DFT results

| Crystal | Space group | System | Theory | Remark | Result | measured |
|---|---|---|---|---|---|---|
| GeSb2S2Te2 | R3m | Sn atom occupying a Ge lattice site (SnGe), on 1 of 4 sublattice sites | DFT (PBEsol) | doubtful: it includes the strain energy of another functional's geometry | substitutional energy -0.28 eV | - |
| C40 tantalum digermanide (0001) | - | film thickness 11.2 Å | DFT (PBE) | - | electron work function 4.30 eV | - |
| WMoSe4 | - | Sb atom occupying a Se lattice site (SbSe) (next to 2 Mo and 1 W) in a sheet, on 1 of 24 sublattice sites | WC | - | electron work function 5.35 eV | - |
| WMoGe2Si2 | C2/m | - | DFT (r2SCAN) | - | electronic density of states near the Fermi level (within about 0.4 eV) 0.143 states/eV per atom | - |
| cinnabar CdTe | P3121 | (10-10) surface, 9.1 Å film | PBE+D3(BJ) | doubtful: it includes the strain energy of another functional's geometry | surface energy σ 0.58 J m⁻² | - |
| Al6SbP2As3 (10-10) | P31m | film thickness 18.1 Å | DFT (PBEsol) | - | CBM depth below vacuum 3.92 eV | - |
| InAl5 (010) | C2/m | film thickness 9.1 Å | DFT (LDA) | doubtful | electronic density of states near the Fermi level (within about 0.2 eV) 0.571 states/eV per atom | - |
| Al3NPAs (010) | Imm2 | film thickness 7.4 Å | DFT (PBEsol) | - | CBM depth below vacuum 4.07 eV | - |
| PtCo2Si6 (001) | Immm | film thickness 17.1 Å | DFT (PBE) | - | electronic density of states near the Fermi level (within about 0.2 eV) 0.387 states/eV per atom | - |
| ZrMo2N3 | P6322 | (10-10) surface, 8.7 Å film | PET-OMAD-S (machine-learned potential) | - | surface energy σ 2.27 J m⁻² | - |
| Cd4SO3 | P-43m | - | DFT (r2SCAN) | doubtful: so small a gap may close between the k-points | computed band-gap energy 0.10 eV | - |
| Ti2TaPd3Ge3 | Amm2 | - | PET-OMat-S (machine-learned potential) | - | formation energy from the elements -0.57 eV atom⁻¹ | - |
| Heusler MnNi2Sb | Fm-3m | Sn atom occupying a Sb lattice site (SnSb), on 1 of 8 sublattice sites | DFT (PBEsol) | - | unit cell dimension a 5.967 Å; doped-site bond distance d_avg, averaged over the 8 nearest neighbours 2.614 Å; relative change in volume per atom -0.108 % | - |
| HfTi2GeO8 | C222 | neutral missing O atom (VO) (next to 1 Hf and 2 Ti), 36-site supercell | DFT (PBEsol) | - | computed maximum bandgap in the neighbourhood of the Fermi energy 2.374 eV; computed electronic gap between occupied and empty levels 0.127 eV | - |
| RuB2-type osmium diboride (100) | - | film thickness 4.3 Å | DFT (r2SCAN) | doubtful: it includes the strain energy of another functional's geometry | surface energy σ 2.84 J m⁻² | - |
| hafnium nitride (10-10) | P6_3/mmc | film thickness 8.2 Å | vdW-DF2 | - | electronic density of states near the Fermi level (within about 0.2 eV) 0.342 states/eV per atom | - |
| niobium phosphide (110) | I4_1md | film thickness 3.5 Å | DFT (PBE) | - | electron work function 4.41 eV | - |
| TaVNbWO8 | Imm2 | - | PET-OMat-S (machine-learned potential) | - | K_0 185 GPa | - |
| WMoO4 (100) | Cmmm | film thickness 3.5 Å | DFT (PBEsol) | - | mean nearest-neighbor separation 1.945 Å; vertical distance between the film's topmost and bottommost nuclei 2.691 Å; minimum nearest-neighbour distance 1.901 Å | - |
| HfMoC | P3m1 | - | MACE-MPA-0 (machine-learned potential) | - | wavenumber of the lowest-lying optical phonon at the Brillouin zone centre (negative if imaginary) 112.5 cm-1 | - |
| LuScGa2O6 | P-3m1 | - | DFT (PBEsol) | - | mass density 6.664 g/cm3; mean nearest-neighbor separation 1.979 Å; unit cell dimension a 3.352 Å; c-axis lattice parameter 11.66 Å; average bond length from Lu to its 6 closest atoms 2.190 Å; average bond length from Sc to its 6 closest atoms 2.154 Å | - |
| marcasite-type ruthenium diantimonide | - | neutral Ru interstitial (Ru_i), antimony-rich, 24 atoms/cell | PET-OMAD-S (machine-learned potential) | - | formation enthalpy 2.67 eV | - |
| WMo3Se4Te4 | P3m1 | S atom occupying a Te lattice site (STe) (site 1 of 4), on 1 of 16 sublattice sites | optB88-vdW | doubtful: it includes the strain energy of another functional's geometry | substitutional energy -1.50 eV | - |
| hafnium titanate (100) | C2/m | film thickness 6.0 Å | DFT (PBEsol) | - | ionization potential (IP) 7.71 eV | - |
| L12 Pd3Fe (111) | Pm-3m | film thickness 11.0 Å | DFT (PBEsol) | - | mean nearest-neighbor separation 2.633 Å; vertical distance between the film's topmost and bottommost nuclei 8.848 Å; minimum nearest-neighbour distance 2.603 Å | - |
| Al5GaN6 (10-10) | P31m | film thickness 4.7 Å | DFT (PBEsol) | - | computed band-gap energy 1.96 eV | - |
| LaAg | Pm-3m | - | LAK | - | electronic density of states near the Fermi level (within about 0.4 eV) 0.984 states/eV per atom | - |
| HfZrNb2N4 | Pmm2 | - | DFT (PBEsol) | - | mean atomic volume 11.0 Å³/atom | - |
| tetragonal tungsten trioxide (100) | P4/ncc | film thickness 13.2 Å | DFT (PBEsol) | - | CBM depth below vacuum 7.50 eV | WO3 (P21/c): electron affinity = 6.4 eV |
| WIrO4 | Cmmm | (010) surface, 13.4 Å film | DFT (PBEsol) | - | mean nearest-neighbor separation 1.956 Å; vertical distance between the film's topmost and bottommost nuclei 12.53 Å; minimum nearest-neighbour distance 1.909 Å | - |
| cubic lanthanum dihydride (110) | - | film thickness 5.9 Å | DFT (r2SCAN) | doubtful: it includes the strain energy of another functional's geometry | surface energy σ 0.95 J m⁻² | - |
| TaSeTe | R3m | - | rev-vdW-DF2 | doubtful | electronic density of states near the Fermi level (within about 0.4 eV) 0.684 states/eV per atom | - |